Relaxed structures from a DFT study of Pb at the Σ9 (114)[1-10] symmetric tilt grain boundary in bcc Mo

They can include metastable forms and reference structures, such as a clean host or a free molecule. Learned potentials proposed many of the starting structures, and made any amorphous part.

A slab (143 Mo and 1 Pb atoms), relaxed in r2SCAN with the first 20 atoms held:
144
Lattice="8.9117 0 0 0 9.4523 0 0 0 38.85" pbc="T T F"
Mo 3.34 0.533 18.124
Mo 7.796 0.533 18.124
Mo 1.112 5.259 18.124
Mo 5.568 5.259 18.124
Mo 3.34 3.082 18.81
Mo 7.796 3.082 18.81
Mo 1.112 7.808 18.81
Mo 5.568 7.808 18.81
Mo 1.112 3.729 20.151
Mo 5.568 3.729 20.151
Mo 3.34 8.455 20.151
Mo 7.796 8.455 20.151
Mo 1.112 1.107 20.379
Mo 5.568 1.107 20.379
Mo 3.34 5.833 20.379
Mo 7.796 5.833 20.379
Mo 3.34 3.213 21.536
Mo 7.796 3.213 21.536
Mo 1.112 7.939 21.536
Mo 5.568 7.939 21.536
Mo 1.111 1.049 6.497
Mo 5.567 1.049 6.497
Mo 3.339 5.776 6.497
Mo 7.795 5.776 6.497
Mo 1.11 3.508 7.136
Mo 5.566 3.508 7.136
Mo 3.338 8.234 7.136
Mo 7.793 8.234 7.136
Mo 3.338 1.495 7.759
Mo 7.794 1.495 7.759
Mo 1.11 6.222 7.759
Mo 5.566 6.222 7.759
Mo 3.339 4.136 8.454
Mo 7.795 4.136 8.454
Mo 1.111 8.862 8.454
Mo 5.567 8.862 8.454
Mo 1.111 2.075 9.287
Mo 5.567 2.075 9.287
Mo 3.339 6.801 9.287
Mo 7.795 6.801 9.287
Mo 1.11 4.682 10.005
Mo 5.566 4.682 10.005
Mo 3.338 9.409 10.005
Mo 7.794 9.409 10.005
Mo 3.339 2.569 10.749
Mo 7.795 2.569 10.749
Mo 1.111 7.296 10.75
Mo 5.567 7.296 10.749
Mo 1.111 0.455 11.473
Mo 5.567 0.455 11.473
Mo 3.339 5.181 11.473
Mo 7.795 5.181 11.473
Mo 1.111 3.089 12.248
Mo 5.567 3.089 12.248
Mo 3.339 7.815 12.248
Mo 7.795 7.815 12.248
Mo 3.339 0.99 12.961
Mo 7.795 0.99 12.961
Mo 1.111 5.716 12.961
Mo 5.567 5.716 12.961
Mo 3.339 3.628 13.724
Mo 7.795 3.628 13.724
Mo 1.111 8.354 13.724
Mo 5.567 8.354 13.724
Mo 1.112 1.516 14.447
Mo 5.567 1.516 14.447
Mo 3.34 6.242 14.447
Mo 7.795 6.242 14.447
Mo 1.112 4.141 15.204
Mo 5.568 4.141 15.204
Mo 3.34 8.867 15.204
Mo 7.796 8.867 15.204
Mo 3.341 2.019 15.926
Mo 7.796 2.019 15.926
Mo 1.112 6.745 15.926
Mo 5.569 6.745 15.926
Mo 3.341 4.676 16.702
Mo 7.797 4.676 16.703
Mo 1.113 9.402 16.703
Mo 5.569 9.402 16.703
Mo 1.113 2.556 17.425
Mo 5.569 2.556 17.425
Mo 3.341 7.282 17.423
Mo 7.797 7.282 17.424
Mo 3.339 0.65 22.168
Mo 7.796 0.649 22.166
Mo 1.112 5.375 22.163
Mo 5.567 5.374 22.163
Mo 1.112 2.688 22.933
Mo 5.569 2.688 22.933
Mo 3.34 7.412 22.925
Mo 7.796 7.413 22.931
Mo 1.113 0.086 23.628
Mo 5.566 0.086 23.627
Mo 3.34 4.811 23.639
Mo 7.796 4.812 23.635
Mo 3.338 2.16 24.422
Mo 7.795 2.156 24.424
Mo 1.11 6.883 24.421
Mo 5.567 6.884 24.421
Mo 1.109 4.281 25.128
Mo 5.568 4.28 25.129
Mo 3.338 9.009 25.138
Mo 7.794 9.01 25.132
Mo 1.108 1.654 25.885
Mo 5.568 1.654 25.885
Mo 3.338 6.374 25.87
Mo 7.793 6.378 25.884
Mo 3.338 3.749 26.622
Mo 7.794 3.761 26.606
Mo 1.112 8.49 26.597
Mo 5.563 8.49 26.596
Mo 3.337 1.121 27.389
Mo 7.793 1.123 27.394
Mo 1.112 5.846 27.386
Mo 5.563 5.846 27.386
Mo 1.12 3.236 28.101
Mo 5.554 3.236 28.102
Mo 3.336 7.961 28.1
Mo 7.793 7.96 28.107
Mo 1.102 0.636 28.847
Mo 5.57 0.635 28.846
Mo 3.337 5.363 28.84
Mo 7.792 5.347 28.85
Mo 3.337 2.728 29.644
Mo 7.793 2.75 29.56
Mo 1.106 7.468 29.558
Mo 5.567 7.469 29.558
Mo 3.336 0.025 30.325
Mo 7.792 0.061 30.412
Mo 1.117 4.825 30.396
Mo 5.558 4.824 30.395
Mo 1.036 2.171 31.068
Mo 5.636 2.171 31.069
Mo 3.337 6.878 31.09
Mo 7.792 6.92 31.106
Mo 3.334 4.237 31.66
Mo 7.791 4.209 31.712
Mo 1.141 8.913 31.712
Mo 5.534 8.914 31.711
Mo 7.792 1.748 32.354
Mo 1.113 6.462 32.355
Mo 5.564 6.463 32.354
Pb 3.335 1.503 32.861

A slab (144 Mo and 1 Pb atoms), relaxed in r2SCAN with the first 20 atoms held:
145
Lattice="8.9117 0 0 0 9.4523 0 0 0 38.85" pbc="T T F"
Mo 3.34 0.533 18.124
Mo 7.796 0.533 18.124
Mo 1.112 5.259 18.124
Mo 5.568 5.259 18.124
Mo 3.34 3.082 18.81
Mo 7.796 3.082 18.81
Mo 1.112 7.808 18.81
Mo 5.568 7.808 18.81
Mo 1.112 3.729 20.151
Mo 5.568 3.729 20.151
Mo 3.34 8.455 20.151
Mo 7.796 8.455 20.151
Mo 1.112 1.107 20.379
Mo 5.568 1.107 20.379
Mo 3.34 5.833 20.379
Mo 7.796 5.833 20.379
Mo 3.34 3.213 21.536
Mo 7.796 3.213 21.536
Mo 1.112 7.939 21.536
Mo 5.568 7.939 21.536
Mo 1.111 1.049 6.497
Mo 5.566 1.049 6.497
Mo 3.338 5.775 6.497
Mo 7.794 5.775 6.497
Mo 1.109 3.507 7.136
Mo 5.565 3.508 7.136
Mo 3.337 8.233 7.136
Mo 7.793 8.233 7.136
Mo 3.337 1.495 7.759
Mo 7.793 1.495 7.759
Mo 1.109 6.221 7.759
Mo 5.565 6.221 7.759
Mo 3.338 4.135 8.454
Mo 7.794 4.135 8.454
Mo 1.11 8.861 8.454
Mo 5.566 8.861 8.454
Mo 1.11 2.074 9.287
Mo 5.566 2.074 9.287
Mo 3.338 6.8 9.287
Mo 7.794 6.8 9.287
Mo 1.109 4.682 10.005
Mo 5.565 4.682 10.005
Mo 3.337 9.408 10.005
Mo 7.793 9.408 10.005
Mo 3.338 2.569 10.749
Mo 7.794 2.569 10.749
Mo 1.11 7.295 10.749
Mo 5.566 7.295 10.75
Mo 1.11 0.454 11.473
Mo 5.566 0.454 11.473
Mo 3.338 5.18 11.473
Mo 7.794 5.18 11.473
Mo 1.111 3.088 12.248
Mo 5.566 3.088 12.248
Mo 3.339 7.814 12.248
Mo 7.794 7.814 12.248
Mo 3.338 0.989 12.961
Mo 7.794 0.989 12.961
Mo 1.11 5.715 12.961
Mo 5.566 5.715 12.961
Mo 3.339 3.627 13.724
Mo 7.795 3.627 13.724
Mo 1.111 8.353 13.724
Mo 5.567 8.353 13.724
Mo 1.111 1.516 14.447
Mo 5.567 1.516 14.447
Mo 3.339 6.242 14.447
Mo 7.795 6.242 14.447
Mo 1.112 4.14 15.204
Mo 5.568 4.14 15.204
Mo 3.34 8.866 15.204
Mo 7.796 8.866 15.204
Mo 3.34 2.019 15.926
Mo 7.796 2.019 15.926
Mo 1.112 6.745 15.926
Mo 5.568 6.745 15.926
Mo 3.341 4.676 16.703
Mo 7.797 4.676 16.702
Mo 1.113 9.402 16.703
Mo 5.569 9.402 16.703
Mo 1.113 2.556 17.424
Mo 5.569 2.556 17.424
Mo 3.341 7.282 17.424
Mo 7.797 7.282 17.424
Mo 3.339 0.648 22.166
Mo 7.795 0.648 22.166
Mo 1.111 5.374 22.168
Mo 5.567 5.374 22.168
Mo 1.112 2.684 22.931
Mo 5.568 2.685 22.933
Mo 3.34 7.412 22.933
Mo 7.796 7.412 22.933
Mo 1.111 0.084 23.629
Mo 5.567 0.085 23.63
Mo 3.339 4.813 23.63
Mo 7.795 4.813 23.629
Mo 3.337 2.157 24.425
Mo 7.793 2.157 24.425
Mo 1.11 6.883 24.424
Mo 5.565 6.884 24.423
Mo 1.109 4.28 25.132
Mo 5.565 4.278 25.134
Mo 3.337 9.007 25.135
Mo 7.793 9.007 25.134
Mo 5.564 1.65 25.89
Mo 1.108 1.653 25.886
Mo 3.336 6.373 25.883
Mo 7.792 6.373 25.883
Mo 3.335 3.759 26.596
Mo 7.792 3.759 26.595
Mo 1.108 8.481 26.598
Mo 5.564 8.483 26.599
Mo 3.339 1.114 27.392
Mo 7.787 1.114 27.392
Mo 1.107 5.837 27.395
Mo 5.563 5.842 27.384
Mo 1.106 3.224 28.105
Mo 5.562 3.227 28.113
Mo 3.336 7.961 28.108
Mo 7.788 7.961 28.107
Mo 1.105 0.617 28.834
Mo 3.334 5.34 28.849
Mo 7.788 5.34 28.849
Mo 5.561 0.615 28.86
Mo 3.339 2.732 29.558
Mo 7.785 2.732 29.558
Mo 1.106 7.474 29.581
Mo 5.562 7.461 29.567
Mo 3.342 0.062 30.405
Mo 7.78 0.062 30.406
Mo 1.106 4.803 30.408
Mo 5.561 4.813 30.375
Mo 1.105 2.111 31.059
Mo 5.561 2.162 31.119
Mo 3.341 6.882 31.087
Mo 7.78 6.882 31.086
Mo 3.345 4.21 31.741
Mo 7.776 4.21 31.74
Mo 1.105 8.918 31.688
Mo 5.56 8.902 31.716
Mo 3.335 1.76 32.388
Mo 7.787 1.76 32.388
Mo 1.105 6.371 32.359
Mo 5.562 6.392 32.36
Pb 1.104 3.624 33.599

A slab (143 Mo and 1 Pb atoms), relaxed in r2SCAN with the first 20 atoms held:
144
Lattice="8.9117 0 0 0 9.4523 0 0 0 38.85" pbc="T T F"
Mo 3.34 0.533 18.124
Mo 7.796 0.533 18.124
Mo 1.112 5.259 18.124
Mo 5.568 5.259 18.124
Mo 3.34 3.082 18.81
Mo 7.796 3.082 18.81
Mo 1.112 7.808 18.81
Mo 5.568 7.808 18.81
Mo 1.112 3.729 20.151
Mo 5.568 3.729 20.151
Mo 3.34 8.455 20.151
Mo 7.796 8.455 20.151
Mo 1.112 1.107 20.379
Mo 5.568 1.107 20.379
Mo 3.34 5.833 20.379
Mo 7.796 5.833 20.379
Mo 3.34 3.213 21.536
Mo 7.796 3.213 21.536
Mo 1.112 7.939 21.536
Mo 5.568 7.939 21.536
Pb 1.111 3.498 6.441
Mo 1.114 0.578 6.492
Mo 5.568 0.993 6.51
Mo 3.352 5.806 6.51
Mo 7.782 5.805 6.51
Mo 5.567 3.462 7.144
Mo 3.339 8.277 7.123
Mo 7.794 8.275 7.125
Mo 5.565 6.25 7.729
Mo 3.294 1.48 7.757
Mo 7.839 1.479 7.756
Mo 1.111 6.26 7.782
Mo 3.368 4.167 8.475
Mo 7.765 4.167 8.473
Mo 5.566 8.882 8.475
Mo 1.111 8.822 8.557
Mo 1.111 2.075 9.252
Mo 5.567 2.075 9.265
Mo 3.34 6.794 9.305
Mo 7.792 6.796 9.305
Mo 1.11 4.652 9.963
Mo 5.566 4.678 9.997
Mo 3.35 9.421 10.002
Mo 7.783 9.42 10.003
Mo 3.338 2.573 10.748
Mo 7.796 2.574 10.748
Mo 5.567 7.293 10.747
Mo 1.112 7.285 10.771
Mo 1.111 0.462 11.479
Mo 5.567 0.46 11.483
Mo 3.336 5.178 11.476
Mo 7.798 5.179 11.476
Mo 1.111 3.087 12.242
Mo 5.568 3.089 12.231
Mo 3.339 7.817 12.26
Mo 7.795 7.817 12.259
Mo 1.111 5.711 12.944
Mo 3.34 0.995 12.959
Mo 7.794 0.994 12.959
Mo 5.567 5.714 12.953
Mo 3.337 3.629 13.725
Mo 7.798 3.629 13.725
Mo 1.112 8.35 13.735
Mo 5.567 8.354 13.726
Mo 1.112 1.517 14.446
Mo 5.567 1.517 14.451
Mo 3.342 6.242 14.45
Mo 7.794 6.242 14.451
Mo 1.113 4.14 15.203
Mo 5.568 4.137 15.202
Mo 3.341 8.868 15.209
Mo 7.796 8.868 15.209
Mo 3.339 2.018 15.926
Mo 7.797 2.018 15.926
Mo 1.112 6.745 15.92
Mo 5.569 6.743 15.924
Mo 3.341 4.676 16.704
Mo 7.797 4.676 16.705
Mo 1.113 9.402 16.706
Mo 5.569 9.401 16.703
Mo 1.113 2.556 17.422
Mo 5.569 2.555 17.427
Mo 3.341 7.281 17.426
Mo 7.797 7.281 17.425
Mo 3.34 0.647 22.167
Mo 7.796 0.647 22.167
Mo 1.112 5.373 22.167
Mo 5.568 5.373 22.167
Mo 1.113 2.684 22.931
Mo 5.569 2.684 22.931
Mo 3.341 7.41 22.932
Mo 7.797 7.41 22.932
Mo 1.113 0.084 23.63
Mo 5.569 0.084 23.63
Mo 3.341 4.81 23.63
Mo 7.797 4.81 23.63
Mo 3.34 2.155 24.423
Mo 7.796 2.155 24.423
Mo 1.112 6.881 24.423
Mo 5.567 6.881 24.423
Mo 1.112 4.279 25.135
Mo 5.568 4.278 25.135
Mo 3.34 9.005 25.135
Mo 7.796 9.005 25.135
Mo 1.111 1.647 25.885
Mo 5.567 1.647 25.885
Mo 3.34 6.373 25.885
Mo 7.795 6.373 25.885
Mo 3.34 3.757 26.596
Mo 7.796 3.757 26.596
Mo 1.112 8.483 26.596
Mo 5.568 8.483 26.596
Mo 3.339 1.114 27.388
Mo 7.795 1.114 27.388
Mo 1.111 5.841 27.388
Mo 5.567 5.841 27.388
Mo 1.111 3.231 28.105
Mo 5.567 3.231 28.105
Mo 3.339 7.957 28.105
Mo 7.795 7.957 28.105
Mo 1.11 0.618 28.847
Mo 5.566 0.618 28.847
Mo 3.338 5.344 28.847
Mo 7.794 5.344 28.847
Mo 3.34 2.736 29.561
Mo 7.795 2.736 29.561
Mo 1.112 7.463 29.562
Mo 5.567 7.463 29.561
Mo 3.339 0.071 30.401
Mo 7.795 0.071 30.401
Mo 1.111 4.797 30.401
Mo 5.567 4.797 30.401
Mo 1.111 2.156 31.093
Mo 5.567 2.156 31.094
Mo 3.339 6.882 31.094
Mo 7.795 6.882 31.094
Mo 3.338 4.174 31.713
Mo 7.794 4.174 31.713
Mo 1.11 8.9 31.713
Mo 5.566 8.9 31.713
Mo 3.339 1.716 32.356
Mo 7.795 1.716 32.356
Mo 1.112 6.441 32.356
Mo 5.567 6.441 32.356
